Computed values

4H-SiC (space group P63mc), vanadium (V, which isn't a vacancy) on Si's site next to interstitial F, 4H polytype, charge -1, spin 1/2, on the hexagonal site of Si, about Cs symmetry, nucleus: Si with 4 C at 1.84 to 1.89 Å, 3.11 Å from the atom with the most spin, mean of 2 alike
functional: DFT-HSE06
remark: a mean over unlike nuclei or directions; the isotropic part lacks core polarization
weakest principal silicon-29 hyperfine coupling: -15.6 MHz
middle principal silicon-29 HFC value by magnitude: -16.0 MHz
largest-magnitude principal value of the ²⁹Si hyperfine tensor: -18.8 MHz

diamond cubic Si (space group Fd-3m, no. 227), substitutional Te dopant adjacent to a substitutional S dopant (Te_Si–S_Si), charge +1, spin 1/2, about Cs symmetry, nucleus: Si with 1 S at 2.31 Å and 3 Si at 2.33 to 2.35 Å, with the most spin, mean of 2 alike
functional: DFT-HSE06
remark: probably depends on the cell's size; sensitive to the k-mesh; the isotropic part lacks core polarization
weakest principal silicon-29 hyperfine coupling: -19.1 MHz
middle principal silicon-29 HFC value by magnitude: -19.3 MHz
largest-magnitude principal value of the ²⁹Si hyperfine tensor: -45.7 MHz

α-quartz SiO2 (space group P3221), Ge on Si's site next to Zr on Si's site, charge -1, spin 1/2, about C1 symmetry, nucleus: Si with 4 O at 1.59 to 1.64 Å, 3.08 Å from the atom with the most spin
functional: DFT-HSE06
remark: a lower, rearranged state exists; the isotropic part lacks core polarization
weakest principal silicon-29 hyperfine coupling: -16.3 MHz
middle principal silicon-29 HFC value by magnitude: -16.6 MHz
largest-magnitude principal value of the ²⁹Si hyperfine tensor: -23.2 MHz

zinc-blende GeSi (space group F-43m, no. 216), H interstitial defect adjacent to substitutional Ga on the Si site (Hᵢ–Ga_Si), an ordered alloy, charge -1, spin 1/2, about Cs symmetry, nucleus: Si with 4 Ge at 2.38 to 2.40 Å, 8.23 Å from the atom with the most spin
functional: DFT-HSE06
remark: this charge is never the stable one; probably depends on the cell's size; the isotropic part lacks core polarization
weakest principal silicon-29 hyperfine coupling: -19.3 MHz
middle principal silicon-29 HFC value by magnitude: -19.8 MHz
largest-magnitude principal value of the ²⁹Si hyperfine tensor: -22.1 MHz